Calculated properties

## zincblende cadmium(II) telluride [F-43m]
HSE06 hybrid DFT results
calculated VBM–CBM gap: 1.57 eV
experiment: band gap = 1.45 eV (cubic)